First-principles data

At the r2SCAN+rVV10 level, the band of the scissor of NH2 bonded to two Si (one mode per cell) at the reacting site after the step N-MoCl4* + NH3 → N-MoCl3(NH2)* + HCl (earlier: MoCl5 binds at N-H and loses Cl as HCl; one surface proton had also moved) on β-Si3N4(0001) with 6.0 NH2 and 6.0 NH per nm² (1.5 nm² cell) (remark: such values missed their lab check in r2SCAN+rVV10; the product may have lower forms) shows a harmonic wavenumber of 1591 cm-1 and a harmonic wavenumber with D in place of H of 1159 cm-1.